Calculated properties

lanthanum gold gallium germanide La₂Au₄Ga₃Ge (P-4m2) / r2SCAN / formation energy per atom: -0.7 eV/atom
Sn (elemental tin) (I4/m) / r2SCAN / formation energy per atom: 0.2 eV/atom; vs expt.: Sn (gray, Fd-3m): formation enthalpy = -2.1 kJ/mol (298 K, relative to white Sn)
calcium rhodium phosphide Ca₂Rh₃P₂ (C2/m) / r2SCAN / formation energy per atom: -0.9 eV/atom
francium potassium gold fluoride Fr₂KAuF₆ (Fm-3m) / r2SCAN / formation energy per atom: -2.3 eV/atom
CuTi2S4 (R-3m) / r2SCAN / formation energy per atom: -1.3 eV/atom
L11 PdPt (R-3m) / r2SCAN / formation energy per atom: 0.0 eV/atom
pyrochlore sodium metaantimonate / r2SCAN / formation energy per atom: -1.7 eV/atom
manganese nickel phosphide MnNiP (P2₁/m) / r2SCAN / formation energy per atom: -0.6 eV/atom